Simulation summary

compound  symmetry  case  functional  B0 [GPa]
C28H10F8Te4  P21/c  -  rVV10  16
Ir7Sn  Fm-3m  -  r²SCAN  330
ordered Mg0.25Cd0.75S0.25Se0.75  P3m1  -  PET-OMat-S (machine-learned potential)  46
LiNbPt2  P4/mmm  -  MACE-MPA-0 (machine-learned potential)  130
BaCaO2  P4/mmm  -  rigid-ion Morse (force field)  71
Al2Mn3Si  Cmmm  -  PET-OMat-S (machine-learned potential)  134
InSc2Te  P63/mmc  at the lattice parameters of Sc2InSe  GGA-PBEsol  104
Ag7Pt3  Amm2  -  EAM (force field)  132